We ran r²SCAN on Nb6Ag3Hg (Amm2) and found that its transverse wave speed cT in a polycrystalline solid is 2.401 km/s and its elastic-constant Debye temperature TD is 305.9 K.

We ran PET-MAD-S 1.6+D3(BJ) (machine-learned potential) on Li₄V₄Os₄SnPb₃ (P-43m) and found that its transverse wave speed cT in a polycrystalline solid is 0.986 km/s and its elastic-constant Debye temperature TD is 135.4 K.

We ran MACE-MPA-0 (machine-learned potential) on Ca₂Zn₄AlSn₃ (C222) and found that its transverse wave speed cT in a polycrystalline solid is 1.969 km/s and its elastic-constant Debye temperature TD is 231.6 K.

We ran SevenNet-l3i5 (machine-learned potential) on NiPdZn₁₀ (Imm2) and found that its transverse wave speed cT in a polycrystalline solid is 1.494 km/s and its elastic-constant Debye temperature TD is 208.2 K.

We ran GGA-PBEsol on ZnCdSn₂As₄ (I-4) and found that its transverse wave speed cT in a polycrystalline solid is 2.227 km/s and its elastic-constant Debye temperature TD is 248.5 K.

We ran r²SCAN on Sc₃Ni₃Li₂ZnAl₃ (Imm2) and found that its transverse wave speed cT in a polycrystalline solid is 3.514 km/s and its elastic-constant Debye temperature TD is 477.3 K.

When Ba8Zn4N4SbAs2P (Cm) is calculated with PET-OMat-S (machine-learned potential), the transverse wave speed cT in a polycrystalline solid is 2.093 km/s and the elastic-constant Debye temperature TD is 229.8 K.

We ran Stillinger-Weber (force field) on Hg₂Zn₅Cd₃S₂Te₈ (P1) and found that its transverse wave speed cT in a polycrystalline solid is 1.916 km/s and its elastic-constant Debye temperature TD is 208.0 K.

We ran r²SCAN on Mo₂Co₃RhCu₂ (C222) and found that its transverse wave speed cT in a polycrystalline solid is 3.182 km/s and its elastic-constant Debye temperature TD is 461.5 K.

When Ta₁₁TiSn₂Pb₂ (C2) is calculated with SevenNet-0 (machine-learned potential), the transverse wave speed cT in a polycrystalline solid is 1.696 km/s and the elastic-constant Debye temperature TD is 213.4 K.

We ran GGA-PBEsol on Y2Se3 (C2/c) and found that its transverse wave speed cT in a polycrystalline solid is 2.400 km/s and its elastic-constant Debye temperature TD is 262.2 K.

We ran GGA-PBEsol on In₂BPAs₂ (Imm2) and found that its transverse wave speed cT in a polycrystalline solid is 2.429 km/s and its elastic-constant Debye temperature TD is 290.1 K.